Calculated properties

the gas-phase dissociative electron attachment e⁻ + SbH2(NEtMe) → SbH(NEtMe) + H⁻
functional: CCSD(T)//ωB97X-D3(BJ)
remark: not checked against measurements
thermochemical onset at 0 K: 1.92 eV

amorphous HfO2 surface bearing 6.7 OH groups per nm², reaction [C4H9S]* + HfCp(NMe2)3 → NMe2* + [C4H9S]Hf(C5H5)(NMe2)2 (HfCp(NMe2)3 = (cyclopentadienyl)tris(dimethylamido)hafnium) at a full inhibitor layer of butanethiol (bound by BuSH + OH* → C4H9S* + H2O; 3.3 per nm²), 1.19 nm² supercell, gas pressure 10 Pa
functional: transition-state theory on ωB97M-V//r2SCAN+rVV10
remark: not checked against measurements; from a constrained structure, not a true saddle; one patch of a glass that a learned potential made; with estimated vibrations
lg(r_net / s⁻¹) per site, competing pathways excluded, T = 150 °C: -6.9
lg(r_net / s⁻¹) per site, competing pathways excluded, T = 250 °C: -6.3
lg(r_net / s⁻¹) per site, competing pathways excluded, T = 350 °C: -5.8

N on O's site in amorphous In-Ga-Zn oxide (In:Ga:Zn = 4:2:3), Fermi level at the conduction band minimum, against ½N2 and ½O2
functional: DD-PBE0
remark: a learned potential made the glass; not checked against measurements, and a related check on crystals missed; a single hole may be bound too weakly
σ of the defect formation energy E^f over all sampled sites for q = 0: 0.23 eV

(31-44) twin boundary in hcp zirconium
functional: r2SCAN meta-GGA
remark: r2SCAN puts another bulk phase lower; a lower structure may exist; may depend on the cell's size; the boundary is a wide layer
r_max of interstitial sites (site centre to nearest nucleus): 2.30 angstrom

CdTe (cadmium telluride) (F-43m), (111)[1-10] shear loading, all other σij = 0
functional: HSE06 on r2SCAN geometries
remark: the same calculation in r2SCAN missed its lab check; a rough estimate, from a coarse k-mesh
τ_ideal (est. at r2SCAN γ_peak): 2.48 GPa

a bilayer of MoSSe (Se-Mo-S from the bottom) on WSe2 in AbA AcA stacking, sites lettered from the bottom, anions in capitals, strained to a common lattice
functional: HSE06-D3(BJ) on r2SCAN+rVV10 geometries
remark: not checked against measurements
out-of-plane potential difference (top minus bottom, in vacuum): -779.5 mV

Hf(OtBu)4 adsorbed on β-Si3N4(0001) with 6.0 NH2 and 6.0 NH per nm², coverage 0.67 per nm², intact
functional: r2SCAN+rVV10
remark: not checked against measurements
E_slab+ads − E_slab − E_ads,free: -0.96 eV

α-quartz silica, C at the O position, charge +1, spin 1/2, about C1 symmetry, nucleus: O with 2 Si at 1.61 Å, 2.84 Å from the atom with the most spin
functional: r2SCAN on HSE06 geometries
remark: this charge is never the stable one; in a test radical the isotropic part was over 25% off the all-electron value
Fermi contact hyperfine coupling a_iso of ¹⁷O: -10.7 MHz
electron–nuclear dipolar coupling constant T for ¹⁷O (A∥ = A_iso + 2T): -4.30 MHz

amorphous indium zinc oxide with an atomic In:Zn ratio of 1:1, 36 In atoms, pristine structure from quench run 2
functional: r2SCAN with semicore states
remark: such values missed their lab check, which had only other elements; a learned potential made the glass
mean absolute ¹¹⁵In quadrupolar coupling constant C_Q over all sites: 220 MHz
mean indium-115 quadrupolar coupling magnitude C_Q for the 17 atoms with 5 oxygen nearest neighbours: 232 MHz
mean indium-115 quadrupolar coupling magnitude C_Q for the 17 atoms with 6 oxygen nearest neighbours: 200 MHz

reaction Ni(Me-amd)2(g) → Ni(s) + 2 CH3NC(CH3)NCH2(g) + H2(g), Me-amd: N,N'-dimethylacetamidinate
functional: r2SCAN+rVV10//rev-vdW-DF2
remark: this method missed its lab check, putting depositions too far uphill
reaction energy without zero-point or thermal corrections: 2.14 eV
Gibbs free energy of reaction at 200 °C and 1 bar partial pressure of each gas: 0.43 eV
Gibbs free energy of reaction at 300 °C and 1 bar partial pressure of each gas: 0.13 eV
Gibbs free energy of reaction at 400 °C and 1 bar partial pressure of each gas: -0.16 eV

amorphous 1:3:2 indium-gallium-zinc oxide, Ga atom (with a share of the trapped electrons; neighbours O at 1.88, 1.89 and 1.95 Å; nearest metal Ga at 2.57 Å; 1.76 Å from the defect) at an O vacancy (charge 0; the missing O was bonded to 2 Ga and 1 Zn; nearest metals Ga at 1.5 Å, Ga at 1.8 Å, Zn at 2.7 Å, Ga at 3.4 Å and Zn at 3.5 Å)
functional: r2SCAN ΔSCF
remark: not checked against measurements; a learned potential made the glass
Ga 2p core-level binding energy shift relative to the Ga average in the defect-free film: -0.37 eV

Zn adatom on free-standing graphene with a H-passivated six-atom pore (one ring missing), one H on each of the 6 rim atoms
functional: rev-vdW-DF2 on r2SCAN+rVV10 geometries
remark: not checked against measurements
permeation barrier across the sheet, referenced to the landing site: 1.99 eV

gaseous AlBr, name: aluminium monobromide
functional: ωB97M-V without VV10//ωB97X-D3(BJ)
remark: not checked against measurements
isotropic static electronic polarizability: 9.08 Å^3

Cu (Fm-3m), solute Mo on the (111) surface, unreconstructed, with the B step (close-packed, with a triangular microfacet), on the vicinal (332) surface with terraces 11.7 Å wide, one Mo per 7.6 Å of step, with Mo as an adatom on the terrace
functional: RPBE on rescaled PBEsol geometries
remark: relaxed with another moment than this method's
Mo magnetic moment: 3.6 Bohr magnetons

thermal ALD of Rh on Rh(111) from Rh(acac)(cod), then O2, then CH3OH, doses: 10 Pa for 2 s then 100 Pa for 10 s then 100 Pa for 10 s, with 5 s purges, acac: acetylacetonate, cod: 1,5-cyclooctadiene
functional: a mean-field microkinetic model on optB88-vdW//rev-vdW-DF2 (worse than guessing on published processes)
remark: this model missed its lab check; the model has no sink for the precursor's carbon, so any that stays limits growth; self-limited growth
net Rh gain per ALD cycle at a substrate temperature of 200 °C: 1.9 atoms/nm²
net Rh gain per ALD cycle at a substrate temperature of 300 °C: 1.8 atoms/nm²
net Rh gain per ALD cycle at a substrate temperature of 400 °C: 1.6 atoms/nm²

[Ni(C10H12N2O8)(H2O)]2- in aqueous media, octahedral, triplet, ligand bound by 2 amine N and 3 carboxyl O; ligand, in any protonation state: ethylenediaminetetraacetate
functional: B3LYP-D4/C-PCM with no outer waters
remark: a species may have a lower form
d_min(Ni–O_carboxyl): 2.051 angstrom
maximum Ni–O(carboxyl) bond distance: 2.097 angstrom
shortest bond length from Ni to the ligand's amine N: 2.102 Å
longest bond length from Ni to the ligand's amine N: 2.199 Å
Ni–O distance to the aqua ligand: 2.087 angstrom

the aqueous equilibrium [WO2(HPO4)(OH)2(H2O)]²⁻ + H3PO4 ⇌ [WO2(HPO4)(H2PO4)(OH)(H2O)]²⁻ + H2O, ligand, in any protonation state: phosphate
functional: LC-ωPBE-D3(BJ)/SMD//B3LYP-D4 with no outer waters
remark: not checked against measurements, and ωB97M-V/SMD's mean absolute error on binding constants is 8.1 log units
log10(Keq) at T = 25 °C: 10.2

clean W-terminated WC(0001) surface with an adsorbed Pt_4 cluster, lowest-energy geometry found, no chemical reaction with the support
functional: RPBE
remark: the same calculation in r2SCAN+rVV10 missed its lab check; a larger cell may hold a lower, longer shape
average adatom–adatom binding energy per atom of the cluster, isolated-adatom reference (positive = attractive): 0.02 eV
ΔE for detaching one adatom to infinite separation on the surface: 0.06 eV
excess energy per atom relative to the bulk metal: -0.88 eV
mean adsorption energy per atom relative to free atoms (positive = exothermic): 5.71 eV
E_2 + E_2 − EN (adsorbed clusters, N the total number of atoms): 0.20 eV

WOF(a) → WO(a) + F(a) on the Si-terminated (112) face of the tetragonal polymorph of WSi2
functional: optB88-vdW//rev-vdW-DF2
remark: the same calculation in rev-vdW-DF2 missed its lab check
Ea from the adsorbed reactant: 0.90 eV

O vacancy in an m-HfO2(001) stack contacted on both sides by TaN(001) electrodes, distance to the outermost electrode plane 4.6 Å, interface 2, in HfO2 (monoclinic), coordination 3 Hf, sheet density 7.5×10¹³ cm⁻²
functional: r2SCAN meta-GGA
remark: one site in one model; not checked against measurements
defect formation energy, EF set by the metal electrode, μ from the total energy of the O2 molecule: 7.03 eV
gettering energy of this site's O into interior interstitial sites of the electrode (negative = favorable): 4.73 eV
scavenging energy for moving this site's O into an existing N vacancy in the electrode (negative = favourable): 4.32 eV
ΔE for O transfer from this site to the nearest interface (negative = exothermic): 1.06 eV

zinc-blende aluminum phosphide, W at the Al position
functional: DD-RSH-CAM
remark: a charge may not be stable
max. stable charge state q: 2 e
lowest stable charge state: -1 e

the gas-phase reaction Ti(NMe2)4 → TiH(NMe2)3 + MeN=CH2
functional: transition-state theory on PBE0-D3(BJ)
remark: not checked against measurements
log10 of the HPL rate constant k∞ in s⁻¹ at 200 °C: -10.1
log10 of the HPL rate constant k∞ in s⁻¹ at 300 °C: -6.0
log10 of the HPL rate constant k∞ in s⁻¹ at 400 °C: -3.1

amorphous In-Ga-Zn oxide (In:Ga:Zn = 5:1:3), In atom (with a share of the trapped electrons; neighbours O at 2.11, 2.16, 2.20 and 2.42 Å; nearest metal In at 2.92 Å; 1.77 Å from the defect) at an O vacancy (charge 0; the missing O was bonded to 3 In and 1 Zn; nearest metals In at 1.7 Å, In at 1.8 Å, In at 2.7 Å, Zn at 2.7 Å and In at 3.6 Å)
functional: LAK on r2SCAN geometries
remark: such values missed their lab check, which had only other elements; a learned potential made the glass; the sign means little, as η is near 1
¹¹⁵In NMR quadrupolar coupling parameter C_Q: -195 MHz
η (EFG): 0.99

gas-phase reaction SnH3(OiPr) → SnH2(OiPr) + H
functional: ωB97M-V//PBE0-D3(BJ)
reaction enthalpy for bond cleavage at 298 K: 308.3 kJ/mol
ΔG_rxn at 298 K and 1 bar: 274 kJ/mol
ΔG_rxn at 500 K and 1 bar: 249 kJ/mol
ΔG_rxn at 700 K and 1 bar: 224 kJ/mol

Ca-Ta co-doped h-BN-like AlN (16.7% Ca, 8.33% Ta of cation sites), constrained to be planar, zero pressure, one Al36Ca8Ta4N48 SQS
functional: r2SCAN+rVV10
Al effective coordination number: 4.4
mean bond distance of Al to its bonded neighbours: 1.967 angstrom
Ca effective coordination number: 4.8
mean bond distance of Ca to its bonded neighbours: 2.238 angstrom
Ta effective coordination number: 4.6
mean bond distance of Ta to its bonded neighbours: 2.013 angstrom

N on O's site in amorphous In-Ga oxide (In:Ga = 1:1), at an O site originally bonded to Ga at 1.83 Å, In at 2.11 Å, In at 2.16 Å
functional: r2SCAN meta-GGA
remark: a learned potential made the glass; not checked against measurements, and a related check on crystals missed; the RPA puts such levels lower in energy; one site in one model
(+/−) CTL below the CBM: 0.65 eV

reactant complex (RC) for the addition reaction MoO2F2 + CH3OH → MoO(CH3O)(OH)F2 in the gas phase, S = 0
functional: ωB97X-D3(BJ)
r(H–O) of the scissile bond: 0.97 angstrom
Mayer bond order (MBO) of the H–O bond cleaved during the reaction: 0.94
r_Mo–O (bond formed during the reaction): 2.26 angstrom
Mayer bond index of the Mo-O bond that the reaction creates: 0.31
r_H–O (bond formed during the reaction): 3.13 angstrom
Mayer bond index of the H-O bond that the reaction creates: 0.00

dissociative (e,2e) reaction of gas-phase GaH2 leading to neutral GaH and the H⁺ ion
functional: ωB97M-V//ωB97X-D3(BJ)
remark: not checked against measurements
thermochemical onset at 0 K: 15.07 eV

a-Si2N2O (1.7 NH2 nm⁻², 3.4 OH nm⁻², 3.4 NH nm⁻²), etch step (*NH)2(*O)Si(OH) + HCl(g) → (*NH)(*O)SiCl(OH) + *NH2 (HCl breaking the Si-N back bond), Si site, starting coordination 2 O (1.62, 1.66 Å) + 2 N (1.70, 1.73 Å), rupture of the 1.73 Å bond, lateral cell area 1.18 nm²
functional: r2SCAN+rVV10
remark: not checked against measurements; its edge-sharing tetrahedra may be unusually reactive; one patch of a glass that a learned potential made; one site of one small amorphous model; the surface is metastable, as it has a lower form
ΔE_rxn from isolated reactants to product: -0.64 eV

gas-phase reaction TeH(vinyl) → Te + C2H4
functional: transition-state theory on ωB97M(2)//PBE0-D3(BJ)
remark: not checked against measurements; the products need a change of spin
log10 of the HPL rate constant k∞ in s⁻¹ at 200 °C: -2.3
log10 of the HPL rate constant k∞ in s⁻¹ at 300 °C: 0.4
log10 of the HPL rate constant k∞ in s⁻¹ at 400 °C: 2.2

amorphous indium zinc oxide with an atomic In:Zn ratio of 1:3, O atom (bonded to 4 Zn; 3.16 Å from the defect) at interstitial H (charge -1; as a hydroxyl; nearest metals Zn at 2.4 Å, In at 2.5 Å, Zn at 2.6 Å, In at 2.6 Å and Zn at 2.8 Å)
functional: r2SCAN meta-GGA
remark: such values missed their lab check; a learned potential made the glass; metals trap two of the electrons, and in HSE06 such forms are almost never as stable as charge +1; includes a lasting rearrangement of the glass
¹⁷O quadrupole coupling C_Q (eQV_zz/h): 2.42 MHz
η (EFG): 0.46

amorphous gallium zinc oxide with an atomic Ga:Zn ratio of 5:1, O atom (bonded to 1 Ga and 3 Zn at 1.86 to 2.14 Å), pristine structure from quench run 2
functional: r2SCAN with semicore states
remark: such values missed their lab check; a learned potential made the glass
¹⁷O quadrupole coupling C_Q (eQV_zz/h): 2.48 MHz